Crystal & Case & Theory & Remark & log10 of the first-order rate constant in s⁻¹ for barrier crossing from the adsorbed state at 300 °C & log10 of the first-order rate constant in s⁻¹ for barrier crossing from the adsorbed state at 400 °C \\
\hline
(101) surface of α-cristobalite SiO$_2$ with 4.9 Q³ silanols per nm² & reaction O-SiH3* + MeNH2 → O-SiH2(NHMe)* + H2 (co-reactant's ligand exchange; following O-H* + SiH3(NiPr2) → O-SiH3* + HNiPr2; the grafted Si is bonded to one O of the surface), computational cell spanning 1.63 nm^2 & transition-state theory on RPBE//r²SCAN+rVV10 & r2SCAN+rVV10 missed its lab check on barriers; a higher saddle may lie on the way & -0.5 & 1.1 \\